Simulation summary

amorphous InGaZnO4 (cooled at 270 K/ps), O atom (neighbours Ga at 1.86 Å (which has 5 O), Ga at 1.86 Å (3 O), Ga at 2.16 Å (5 O); 3.13 Å from the defect) at an O vacancy (charge 0; the missing O was bonded to 1 In and 2 Ga; nearest metals Ga at 1.4 Å, Ga at 1.5 Å, In at 2.3 Å, In at 3.3 Å and In at 3.7 Å) by LAK on r2SCAN geometries (remark: such values missed their lab check; a learned potential made the glass; includes a lasting rearrangement of the glass) -> C_Q(¹⁷O) 5.72 MHz, electric field gradient asymmetry parameter 0.54